TASK gives an O vacancy near the interface of amorphous SiO2 on β-Ga2O3(010) (0.4 Å into the amorphous SiO2 from interface 1, at a site bonded to 2 Ga + 1 Si) (remark: one site in one model; a metastable level in HSE06; not converged with the cell's size; the same calculation in HSE06 missed its lab check) a transition level above valence band of β-Ga2O3 (+2/+1) of 2.95 eV and a transition level above valence band of β-Ga2O3 (+1/0) of 1.87 eV.